Computed values

r2SCAN-D4//ωB97X-D3(BJ) predicts that the gas-phase dissociation ReO2(NMe2) → ReO2 + NMe2 (remark: not checked against measurements) has a bond dissociation energy at 0 K of 4.34 eV.
PBE0-D3(BJ)//ωB97X-D3(BJ) gives the gas-phase dissociation PtMe3(OH) → PtMe3 + OH (remark: not checked against measurements) a bond dissociation energy at 0 K of 2.99 eV.
PBE0-D3(BJ)//ωB97X-D3(BJ) gives the gas-phase diatomic ScBr dissociating to Sc + Br (remark: not checked against measurements; includes a large, rough spin-orbit shift; a ground state's spin is unsure) a bond dissociation energy at 0 K of 4.09 eV.
PBE0-D3(BJ)//ωB97X-D3(BJ) gives the gas-phase dissociation MoO(acac) → MoO + acac (acac: acetylacetonato) (remark: not checked against measurements; a ground state's spin is unsure) a bond dissociation energy at 0 K of 4.99 eV.
CCSD(T)//ωB97X-D3(BJ) predicts that the gas-phase dissociation GaFI2 → GaFI + I (remark: not checked against measurements) has a bond dissociation energy at 0 K of 2.83 eV.
B2GP-PLYP-D3(BJ)//ωB97X-D3(BJ) gives the gas-phase dissociation Rh(cod) → Rh + cod (cod: 1,5-cyclooctadiene) (remark: not checked against measurements; a ground state's spin is unsure; an atom's spin-orbit lowering may be too small) a bond dissociation energy at 0 K of 3.12 eV.
ωB97M-V//ωB97X-D3(BJ) predicts that the gas-phase dissociation Co(C2Me2)(CO)(NO) → Co(CO)(NO) + MeC≡CMe (C2Me2: 2-butyne) (remark: not checked against measurements; spin-contaminated) has a bond dissociation energy at 0 K of 1.53 eV.
ωB97M-V//ωB97X-D3(BJ) predicts that the gas-phase dissociation SiH(NHtBu) → Si(NHtBu) + H (remark: not checked against measurements) has a bond dissociation energy at 0 K of 3.26 eV.
PBE0-D3(BJ)//ωB97X-D3(BJ) gives the gas-phase dissociation Ir(C5Me5)(cod) → Ir(cod) + C5Me5 (cod: 1,5-cyclooctadiene) (remark: not checked against measurements) a bond dissociation energy at 0 K of 4.98 eV.
B2GP-PLYP-D3(BJ)//ωB97X-D3(BJ) gives the gas-phase dissociation W(CO)4(SMe2) → W(CO)3(SMe2) + CO (remark: not checked against measurements) a bond dissociation energy at 0 K of 2.06 eV.
B2GP-PLYP-D3(BJ)//ωB97X-D3(BJ) predicts that the gas-phase dissociation ZnCl(OH) → ZnCl + OH (remark: not checked against measurements) has a bond dissociation energy at 0 K of 4.11 eV.
PBE0-D3(BJ)//ωB97X-D3(BJ) gives the gas-phase dissociation butyrolactone → C4H5O2 (SMILES O=C1[CH]CCO1) + H (parent molecule: γ-butyrolactone) (remark: not checked against measurements) a bond dissociation energy at 0 K of 3.84 eV.
ωB97M-V//ωB97X-D3(BJ) gives the gas-phase dissociation BH(NH2) → B(NH2) + H (remark: not checked against measurements) a bond dissociation energy at 0 K of 2.85 eV.
r2SCAN-D4//ωB97X-D3(BJ) gives the gas-phase dissociation AuMe(PF3) → AuMe + PF3 (remark: not checked against measurements) a bond dissociation energy at 0 K of 1.61 eV.
r2SCAN-D4//ωB97X-D3(BJ) gives the gas-phase dissociation AlMe2Br → AlMeBr + CH3 (remark: not checked against measurements) a bond dissociation energy at 0 K of 3.23 eV.
CCSD(T)//ωB97X-D3(BJ) predicts that the gas-phase dissociation InMe3(PH3) → InMe3 + PH3 (remark: not checked against measurements) has a bond dissociation energy at 0 K of 0.30 eV.
PBE0-D3(BJ)//ωB97X-D3(BJ) gives the gas-phase dissociation Ga(acac)2 → Ga(acac) + acac (acac: acetylacetonato) (remark: not checked against measurements) a bond dissociation energy at 0 K of 1.99 eV.
B2GP-PLYP-D3(BJ)//ωB97X-D3(BJ) gives cleavage of the GeH2(SiH3)–H bond in gas-phase GeH3(SiH3) (remark: not checked against measurements) a bond dissociation energy at 0 K of 3.40 eV.
r2SCAN-D4//ωB97X-D3(BJ) predicts that the gas-phase dissociation CF3CF=CHF → CHF=CF + CF3 (parent molecule: (Z)-1,2,3,3,3-pentafluoropropene) (remark: not checked against measurements) has a bond dissociation energy at 0 K of 4.35 eV.
r2SCAN-D4//ωB97X-D3(BJ) predicts that the gas-phase dissociation c-C5HF7 → C5F7 (SMILES FC1=[C]C(F)(F)C(F)(F)C1(F)F) + H (parent molecule: 1,3,3,4,4,5,5-heptafluorocyclopentene) (remark: not checked against measurements) has a bond dissociation energy at 0 K of 4.87 eV.
PBE0-D3(BJ)//ωB97X-D3(BJ) predicts that the gas-phase dissociation In(vinyl) → In + C2H3 (remark: not checked against measurements) has a bond dissociation energy at 0 K of 2.49 eV.
PBE0-D3(BJ)//ωB97X-D3(BJ) predicts that the gas-phase dissociation SiF2(NEt2) → SiF(NEt2) + F (remark: not checked against measurements) has a bond dissociation energy at 0 K of 4.50 eV.
B2GP-PLYP-D3(BJ)//ωB97X-D3(BJ) gives the gas-phase dissociation Zn(OEt)2 → Zn(OEt) + OEt (remark: not checked against measurements; a structure keeps a stray imaginary mode) a bond dissociation energy at 0 K of 3.57 eV.
ωB97M-V//ωB97X-D3(BJ) gives cleavage of the MoCl5–F bond in gas-phase MoFCl5 (remark: not checked against measurements) a bond dissociation energy at 0 K of 2.51 eV.